Al₃ScTi₂(100) [Cmmm] was studied in PBEsol, where its E_surf equals 1.61 J m⁻².